Simulation summary

Within harmonic phonons in HSE06 (with PBEsol+U's Born charges), Ba4SrFeSb2O12 (Fmm2) (element: Sr) is found to have a HSE06 frequency of the softest zone-centre optic mode (negative when imaginary) of -26 cm⁻¹, a maximum HSE06 phonon frequency at Γ (no NAC) of 763 cm⁻¹, a wavenumber of the softest cell-doubling phonon with the HSE06 hybrid functional (negative when imaginary) of -68 cm⁻¹, a wavenumber of the largest imaginary mode at the HSE06 level (written as negative, 0 if absent) of -68 cm⁻¹ and a highest HSE06 phonon frequency of 814 cm⁻¹.